{"formula": "PtNi2", "sg": "Cmcm", "case": "(010) surface, 11.0 Å film", "xc": "DFT-LDA", "density of states within about 0.2 eV of the Fermi energy [states/eV per atom]": 1.683, "maximum atom-resolved spin moment [μB]": 0.724}
{"formula": "Sc4Ru3Si", "case": "thin film exposing the (110) face, ~9 Å thick, indexed on the ordered crystal's axes", "xc": "r²SCAN", "density of states within about 0.2 eV of the Fermi energy [states/eV per atom]": 0.742}
{"formula": "SrPd2InSi", "sg": "P4/nmm", "case": "(100) surface plane, slab thickness = 6.5 Å", "xc": "r2SCAN+SOC", "density of states within about 0.2 eV of the Fermi energy [states/eV per atom]": 0.480}
{"formula": "MnFe2Pt2Ni", "sg": "P4/mmm", "case": "(110) surface plane, slab thickness = 3.8 Å", "xc": "r²SCAN", "remark": "not the ground state", "density of states within about 0.2 eV of the Fermi energy [states/eV per atom]": 0.669, "spin polarization around the Fermi energy [%]": -50.43, "maximum atom-resolved spin moment [μB]": 4.183}
{"formula": "PdNi4", "sg": "I4/mmm", "xc": "r²SCAN", "density of states within about 0.2 eV of the Fermi energy [states/eV per atom]": 1.298, "spin polarization around the Fermi energy [%]": -76.71, "polycrystalline shear modulus in the Voigt-Reuss-Hill approximation [GPa]": 90.15, "VRH Young's modulus [GPa]": 236.1, "c11 [GPa]": 336.5, "c12 [GPa]": 122.2}
{"formula": "Mg4ZrAg5", "sg": "P4/mmm", "case": "(110) surface, 9.0 Å film", "xc": "r²SCAN", "remark": "doubtful", "density of states within about 0.2 eV of the Fermi energy [states/eV per atom]": 0.572}
{"formula": "Mn3Fe5", "sg": "R-3m", "case": "(11-20) surface plane, slab thickness = 6.1 Å", "xc": "GGA-PBEsol", "remark": "doubtful", "density of states within about 0.2 eV of the Fermi energy [states/eV per atom]": 1.363, "spin polarization around the Fermi energy [%]": 9.42, "maximum atom-resolved spin moment [μB]": 2.739}
{"formula": "CuAuSn", "sg": "F-43m", "case": "(110) surface, 8.6 Å film", "xc": "GGA-PBEsol", "remark": "doubtful", "density of states within about 0.2 eV of the Fermi energy [states/eV per atom]": 0.355}
{"formula": "PtBi2Se", "sg": "R-3m", "xc": "HSE", "density of states within about 0.2 eV of the Fermi energy [states/eV per atom]": 0.442, "average band velocity magnitude at EF [10⁵ m/s]": 10.24}
{"formula": "FeNiZn2", "sg": "P4/mmm", "xc": "GGA-PBEsol", "density of states within about 0.2 eV of the Fermi energy [states/eV per atom]": 0.535, "average band velocity magnitude at EF [10⁵ m/s]": 4.218, "spin polarization around the Fermi energy [%]": -39.00, "polycrystalline shear modulus in the Voigt-Reuss-Hill approximation [GPa]": 70.42, "VRH Young's modulus [GPa]": 184.6, "c11 [GPa]": 280.1}
{"formula": "Rh2Ni", "sg": "P-3m1", "case": "(10-10) surface plane, slab thickness = 4.6 Å", "xc": "HSE", "density of states within about 0.2 eV of the Fermi energy [states/eV per atom]": 0.486, "spin polarization around the Fermi energy [%]": -25.29, "maximum atom-resolved spin moment [μB]": 1.235}
{"formula": "NiBiTe", "sg": "P3m1", "case": "(11-20) surface, 16.0 Å film", "xc": "HSE", "density of states within about 0.2 eV of the Fermi energy [states/eV per atom]": 0.315}
{"formula": "SrPd4Si2", "sg": "P42/mnm", "case": "(001) surface plane, slab thickness = 5.6 Å", "xc": "DFT-LDA", "density of states within about 0.2 eV of the Fermi energy [states/eV per atom]": 0.401}
{"formula": "ZrMnGe2", "sg": "P4/nmm", "case": "(100) surface plane, slab thickness = 11.2 Å", "xc": "HISS", "density of states within about 0.2 eV of the Fermi energy [states/eV per atom]": 0.307, "maximum atom-resolved spin moment [μB]": 4.256}
{"formula": "HfGe2", "case": "(100) film, about 8 Å thick, with Si for the outermost Ge", "xc": "GGA-PBEsol", "density of states within about 0.2 eV of the Fermi energy [states/eV per atom]": 0.715}
{"formula": "RuCoNi", "sg": "I4mm", "xc": "r²SCAN", "density of states within about 0.2 eV of the Fermi energy [states/eV per atom]": 1.073, "average band velocity magnitude at EF [10⁵ m/s]": 3.350, "spin polarization around the Fermi energy [%]": -13.63, "maximum atom-resolved spin moment [μB]": 1.994}
{"formula": "VNiGe", "sg": "P21/m", "case": "(001) surface plane, slab thickness = 6.7 Å", "xc": "TM", "density of states within about 0.2 eV of the Fermi energy [states/eV per atom]": 0.667}
{"formula": "Co3CuAl4", "sg": "P4/mmm", "case": "(110) surface plane, slab thickness = 4.0 Å", "xc": "HSE", "density of states within about 0.2 eV of the Fermi energy [states/eV per atom]": 0.435}
{"formula": "PtNi2Cu5", "sg": "I4/mmm", "case": "(100) surface plane, slab thickness = 7.2 Å", "xc": "HISS", "density of states within about 0.2 eV of the Fermi energy [states/eV per atom]": 0.283}
{"formula": "MgRuCoSi", "sg": "F-43m", "case": "(110) surface plane, slab thickness = 12.3 Å", "xc": "GGA-PBEsol", "density of states within about 0.2 eV of the Fermi energy [states/eV per atom]": 0.910}
{"formula": "NiCuAl", "sg": "Cmcm", "xc": "r²SCAN", "density of states within about 0.2 eV of the Fermi energy [states/eV per atom]": 0.280}
{"formula": "SrPtAs", "sg": "P-6m2", "case": "(11-20) surface plane, slab thickness = 4.3 Å", "xc": "GGA-PBEsol", "remark": "doubtful", "density of states within about 0.2 eV of the Fermi energy [states/eV per atom]": 0.788}
{"formula": "SrMg2Pt", "sg": "Cmcm", "case": "(001) surface plane, slab thickness = 16.2 Å", "xc": "vdW-DF-C09", "density of states within about 0.2 eV of the Fermi energy [states/eV per atom]": 0.490}
{"formula": "Nb2Ru", "sg": "P-3m1", "case": "(10-10) surface, 7.8 Å film", "xc": "HSE", "density of states within about 0.2 eV of the Fermi energy [states/eV per atom]": 0.729}
{"formula": "V3Mo2Rh", "sg": "P4/mmm", "case": "(110) surface plane, slab thickness = 8.6 Å", "xc": "GGA-PBEsol", "density of states within about 0.2 eV of the Fermi energy [states/eV per atom]": 1.143}
{"formula": "Y2CuAl3", "sg": "P3m1", "case": "(11-20) surface plane, slab thickness = 8.9 Å", "xc": "GGA-PBEsol", "density of states within about 0.2 eV of the Fermi energy [states/eV per atom]": 0.777}
{"formula": "LaPd6Te2", "sg": "I4mm", "xc": "r²SCAN", "density of states within about 0.2 eV of the Fermi energy [states/eV per atom]": 0.456}
{"formula": "SrRuSi3", "sg": "I4mm", "case": "(100) surface plane, slab thickness = 4.2 Å", "xc": "GGA-PBEsol", "density of states within about 0.2 eV of the Fermi energy [states/eV per atom]": 0.681}
{"formula": "MgZrNi2", "case": "thin film exposing the (110) face, ca. 9 Å thick", "xc": "GGA-PBEsol", "density of states within about 0.2 eV of the Fermi energy [states/eV per atom]": 0.717}
{"formula": "Sr2LaRh", "sg": "R3m", "case": "(11-20) surface plane, slab thickness = 4.1 Å", "xc": "HSE", "remark": "doubtful: the cells may differ in a second way, such as a distortion that only some of them made, so their differences needn't come from the stated change", "density of states within about 0.2 eV of the Fermi energy [states/eV per atom]": 1.041}
{"formula": "CaPd4Ge2", "sg": "P42/mnm", "case": "(001) surface plane, slab thickness = 7.7 Å", "xc": "GGA-PBEsol", "density of states within about 0.2 eV of the Fermi energy [states/eV per atom]": 0.495}
{"formula": "hexagonal zirconium monoxide", "case": "(10-10) surface plane, slab thickness = 12.1 Å", "xc": "HSE", "density of states within about 0.2 eV of the Fermi energy [states/eV per atom]": 0.342}